Computed values

| compound | symmetry | system | measured | theory | remark | calculated bandgap [eV] |
|---|---|---|---|---|---|---|
| H₆Na₂Pt | Fm3̄m, no. 225 | ε_biax = +3% in the (001) plane, all other strains zero | - | HSE06@PBE | - | 4.47 |
| BaHfO₆SnSr | F4̄3m, no. 216 | -0.75% strain applied along the [110] axis | - | HSE06@PBE | - | 5.97 |
| AsLu₂N₂ | I4/mmm, no. 139 | external pressure of 2 GPa | - | r2SCAN+rVV10 | - | 0.00 |
| HfO₈TaTi₂ | Pmmm, no. 47 | in the unit cell of HfTi₂VO₈ | - | PBE | - | 0.00 |
| hexagonal close-packed Zr | - | - | band gap 0 eV (hexagonal, a metal, no gap) | PBEsol+SOC | - | 0.00 |
| ClHOZr | Pmm2, no. 25 | ε_biax = +1.6% in the (001) plane, all other strains zero | - | PW91 | - | 0.00 |
| Na3SbS4 | I-43m | - | - | HSE06@PBE | - | 2.99 |
| InZnSiN3 | Cc | -1.2% biaxial strain in the (001) plane | - | GW (G0W0@PBE) | - | 2.71 |
| LiTaO3 | R-3c | - | LiTaO3 (R3c): band gap 4.7 eV | HSE06@PBE | - | 5.17 |
| vacancy-ordered double perovskite Rb2SnBr6 | Fm-3m | on the lattice of K2SnBr6 | - | LDA | - | 0.75 |
| As₂CdSrZn | P3m1, no. 156 | ε_biax = +3% in the (0001) plane, all other strains zero | - | LDA | - | 0.00 |
| GaIn₃N₄ | P3m1, no. 156 | - | - | PBEsol0 | - | 1.63 |
| CrMoN₂ | P3m1, no. 156 | -1% strain applied along the [11̄00] axis | - | PBE | - | 0.00 |
| GdLuO₃ | P3m1, no. 156 | - | - | HSE03 | doubtful: the k-points may have missed a band edge, or a crossing of bands | 5.53 |
| Re₂SSe₃ | - | ultrathin sheet | - | r2SCAN | - | 0.00 |
| Hf₂PtS₅Se | - | ultrathin sheet, uniaxial strain εyy = -1%, y in-plane and ⊥ shortest lattice vector | - | HSE06@PBE | doubtful: the result may have an error that comes from the set-up or the analysis | 1.85 |
| AlCuTe₂ | - | ultrathin sheet, uniaxial strain εyy = +6%, y in-plane and ⊥ shortest lattice vector | - | optB88-vdW | - | 0.38 |
| diamond-cubic Ge | Fd-3m | at 8 GPa | - | r2SCAN | - | 0.66 |
| Au₅Sb | R32, no. 155 | - | - | PBE+D3(BJ) | - | 0.00 |
| GeSSe₇Sn₃ | - | ultrathin sheet, in-plane strain: -1%, biaxial | - | PBE+D3(BJ) | - | 0.47 |
| LaScN2 | P4/mmm | - | - | AM05 | - | 0.00 |
| Ga2AlAs2Sb | Imm2 | +1.5% uniaxial strain along [100] | - | PBE0@PBE | - | 1.65 |
| AlBAs2 | R3m | - | - | HSE06@PBE | - | 1.20 |
| Al2PAs | P3m1 | -1.6% uniaxial strain along [0001] | - | GW (G0W0@PBE) | - | 2.37 |
| chalcopyrite AgInSe₂ | I4̄2d, no. 122 | - | band gap 1.2 eV | r2SCAN | - | 0.37 |
| SiSn | P6̄m2, no. 187 | - | - | PBE | doubtful: the gap is so narrow that the bands may be crossed or inverted | 0.04 |
| CoNiSi₂ | P2₁, no. 4 | - | - | revPBE | - | 0.00 |
| InS | C2/m, no. 12 | - | InS (orthorhombic, Pnnm): band gap 1.9 eV | PBE+D3(BJ) | - | 0.73 |
| rhombohedral KNbO₃ | R3m, no. 160 | +2% strain applied along the [112̄0] axis | - | PBEsol | - | 2.02 |
| diamond (C) | - | - | band gap 5.4 eV (diamond, 300 K) | HSE03 | - | 5.08 |
| O₃RuTi | R3c, no. 161 | - | - | rSCAN | - | 0.46 |
| AuNi₂O₄Sb | P2/m, no. 10 | - | - | RPBE | - | 0.00 |